Computed values

1. Ni5CdB4 [No. 12]: r2SCAN calculated bandgap energy 0.00 eV
2. KHf2S4(101) surface [No. 62]: r2SCAN specific surface energy 0.54 J/m^2
3. Ti8C3N4 [No. 1]: r2SCAN mass per unit volume 5.06 g/cm^3, formation energy with respect to competing phases 19 meV per atom, cohesive energy (E_coh) 6.83 eV atom⁻¹, density of states at the Fermi energy 0.36 per eV per atom
4. spinel MnIn2O4: r2SCAN+U modulus of elasticity in shear 55 GPa, E 147 GPa
5. Ti2CdN [No. 12]: r2SCAN formation enthalpy -1.10 eV atom⁻¹
6. Nb3In2C2 [P-3m1]: r2SCAN compression modulus 157 GPa
7. Ag23CdTcSb7O32 [C2]: r2SCAN mass per unit volume 7.61 g/cm^3, formation energy with respect to competing phases 50 meV per atom, cohesive energy (E_coh) 3.64 eV atom⁻¹
8. WOs5Al7 [I4mm]: r2SCAN, from the Fermi surface average Drude plasma frequency 3.69 eV
9. BaTi2Tc3 [No. 129]: r2SCAN calculated bandgap energy 0.00 eV
10. Mg12GeAs3N4 [Im-3m]: r2SCAN volume per atom 14.9 Å³/atom
11. In8Ge6O21(BO3)(PO4) [P1]: r2SCAN total magnetic moment per atom 0.00 μB/atom
12. Ba7Hf4Nb2O19 [No. 139]: r2SCAN total magnetic moment per atom 0.00 μB/atom